Zr5Ge3 (P6_3/mcm, no. 193), uniaxial [0001] strain of +3%, laterally clamped by DFT-PBE => density of states within about 0.4 eV of the Fermi level 0.566 states/eV per atom, uniaxial stress, positive in tension 6.270 GPa
Ru2Pd3Si10 (I4/mmm, no. 139) by PET-OMat-S (machine-learned potential) => lowest optical phonon at the zone centre (negative if imaginary) 29.80 cm⁻¹
KCoPbO4 (Pnma, no. 62) by PBE+U => largest spin moment on one atom 2.860 μB
Hf2ZrNbSe8 (P-3m1, no. 164) by rev-vdW-DF2 => density of states within about 0.4 eV of the Fermi level 0.273 states/eV per atom
In4PSb3 (Pmm2, no. 25) by PET-MAD-S 1.6 (machine-learned potential) => lowest optical phonon at the zone centre (negative if imaginary) 42.69 cm⁻¹
Hf3ZrC4 (R-3m), -2.25% uniaxial strain along [0001] by PET-OMat-S (machine-learned potential) => energy relative to the unstrained cell 7.440 meV/atom, uniaxial stress, positive in tension -8.461 GPa
LiNa2CuTe2 (P-6m2, no. 187) by DFT-PBEsol => elastic constant C33 25.26 GPa, elastic constant C44 13.08 GPa
Cs2CuBiBr6 (Fm-3m) by DFT-PBE => theoretical band gap 0.58 eV
Al2PAs (P-4m2), +1.5% shear strain between [001] and [110] by DFT-PBE => theoretical smallest direct gap 1.443 eV
PrOCl (P4/nmm, no. 129), +3% (001) biaxial strain, out-of-plane dimension fixed by DFT-PBE => density of states within about 0.2 eV of the Fermi level 4.086 states/eV per atom, spin polarisation near the Fermi level 100 %, largest spin moment on one atom 1.962 μB
MgZnO2 (P3m1, no. 156), -1% (10-10) biaxial strain by HSE06@PBE => theoretical band gap 3.47 eV; vs experimental value: Mg0.5Zn0.5O (alloy): band gap 4.5 eV (film, metastable solid solution)
HfTi3CN (Amm2, no. 38), -1% uniaxial strain parallel to [100] by PET-OMAD-S (machine-learned potential) => volume 13.1 Å³/atom